Computed values

HSE06 run on Rb2LiYF6 [Fm-3m] finished: calculated energy gap = 9.22 eV